Computed values

Compound	Space group	Functional	Result
K3MgIn3Cl8	R-3m	r²SCAN+rVV10	quadrupole coupling size (Mg) 0.121 MHz; highest NQR line (Mg) 0.036 MHz; field gradient Vzz (In) 2.87 ×10²¹ V/m²; field gradient's asymmetry (In) 0.61; quadrupole coupling size (In) 53.5 MHz; highest NQR line (In) 8.64 MHz
Ca2VPt7P3	I-4m2	DFT (r2SCAN)	quadrupole coupling size (V) 1.80 MHz; highest NQR line (V) 0.385 MHz
MnCoAs	Pnma	DFT (r2SCAN)	quadrupole coupling size (Co) 14.3 MHz; highest NQR line (Co) 2.88 MHz; field gradient Vzz (As) 4.50 ×10²¹ V/m²; field gradient's asymmetry (As) 0.67; quadrupole coupling size (As) 33.8 MHz; highest NQR line (As) 18.2 MHz
Sr2CaWO6	P2_1/c	DFT (r2SCAN)	quadrupole coupling size (Ca) 0.590 MHz; highest NQR line (Ca) 0.120 MHz; field gradient Vzz (W) 2.85 ×10²¹ V/m²; field gradient's asymmetry (W) 0.96
Sr2VMoO6	I4/mmm	r²SCAN+U	quadrupole coupling size (V) 6.41 MHz; highest NQR line (V) 1.34 MHz
Ti2VO5	C2/c	r²SCAN+U	quadrupole coupling size (V) 2.19 MHz; highest NQR line (V) 0.436 MHz
Li3Mg2TaO6	C2/m	DFT (r2SCAN)	quadrupole coupling size (Ta) 724 MHz; highest NQR line (Ta) 152 MHz
BiCuIrO5	P-1	r²SCAN+U	quadrupole coupling size (Cu) 50.1 MHz; highest NQR line (Cu) 25.4 MHz
Sr2Pt3InSn4	P-4m2	DFT (r2SCAN)	quadrupole coupling size (In) 175 MHz; highest NQR line (In) 29.1 MHz
ScIr2Al2	P4/mbm	DFT (r2SCAN)	quadrupole coupling size (Al) 4.54 MHz; highest NQR line (Al) 1.34 MHz
Sr2Nb2O5N	P4/mmm	DFT (r2SCAN)	quadrupole coupling size (N) 1.88 MHz; highest NQR line (N) 1.41 MHz
ScNi2RuC	P4/mmm	DFT (r2SCAN)	quadrupole coupling size (Ni) 7.41 MHz; highest NQR line (Ni) 3.71 MHz; field gradient Vzz (Ru) -7.70 ×10²¹ V/m²; field gradient's asymmetry (Ru) 0.00; quadrupole coupling size (Ru) 85.6 MHz; highest NQR line (Ru) 25.7 MHz
TiNi14Cu	P4/mmm	DFT (r2SCAN)	quadrupole coupling size (Cu) 0.877 MHz; highest NQR line (Cu) 0.439 MHz
C35H33NO4S	P1	r²SCAN+rVV10	quadrupole coupling size (S) 6.31 MHz; highest NQR line (S) 3.16 MHz
VNiGa2	P4/mmm	DFT (r2SCAN)	quadrupole coupling size (Ni) 16.3 MHz; highest NQR line (Ni) 8.17 MHz; field gradient Vzz (Ga) 5.65 ×10²¹ V/m²; field gradient's asymmetry (Ga) 0.87; quadrupole coupling size (Ga) 23.4 MHz; highest NQR line (Ga) 13.1 MHz
Ba2Pd4BiSb3	P-4m2	r²SCAN+rVV10	quadrupole coupling size (Bi) 629 MHz; highest NQR line (Bi) 105 MHz
LaTaCo	P4/nmm	DFT (r2SCAN)	quadrupole coupling size (Ta) 1593 MHz; highest NQR line (Ta) 341 MHz; field gradient Vzz (Co) -2.93 ×10²¹ V/m²; field gradient's asymmetry (Co) 0.00; quadrupole coupling size (Co) 29.8 MHz; highest NQR line (Co) 6.38 MHz
CsInO2	Pna2_1	DFT (r2SCAN)	quadrupole coupling size (In) 74.9 MHz; highest NQR line (In) 12.5 MHz
HfIr3Ga2	P4/mmm	DFT (r2SCAN)	quadrupole coupling size (Ga) 4.42 MHz; highest NQR line (Ga) 2.21 MHz
V2MoF8	C2/m	r²SCAN+U	quadrupole coupling size (Mo) 1.92 MHz; highest NQR line (Mo) 0.562 MHz
CsLi2TeI	I4mm	r²SCAN+rVV10	quadrupole coupling size (Li) 0.157 MHz; highest NQR line (Li) 0.082 MHz; field gradient Vzz (Te) 0.21 ×10²¹ V/m²; field gradient's asymmetry (Te) 0.00; field gradient Vzz (I) -2.00 ×10²¹ V/m²; field gradient's asymmetry (I) 0.00
NiCuGa4	I4/mcm	DFT (r2SCAN)	quadrupole coupling size (Cu) 24.4 MHz; highest NQR line (Cu) 12.2 MHz; field gradient Vzz (Ga) -4.73 ×10²¹ V/m²; field gradient's asymmetry (Ga) 0.97; quadrupole coupling size (Ga) 19.6 MHz; highest NQR line (Ga) 11.2 MHz
K2MgPd3F12	C2/m	DFT (r2SCAN)	quadrupole coupling size (Mg) 4.63 MHz; highest NQR line (Mg) 1.37 MHz
BaPd2Si	Cmcm	DFT (r2SCAN)	quadrupole coupling size (Pd) 177 MHz; highest NQR line (Pd) 51.4 MHz; field gradient Vzz (Si) 1.73 ×10²¹ V/m²; field gradient's asymmetry (Si) 0.30